Q: What does TASK give for an O vacancy near the interface of SiO2 on Si(001) under 1.5% biaxial tension (0.3 Å into the Si from interface 1, at a site bonded to 2 Si) (remark: one site in one model; shallow levels aren't counted)?
A: The stable charge q for E$_V$ ≤ E$_F$ ≤ E$_C$ of Si is 0.00 e.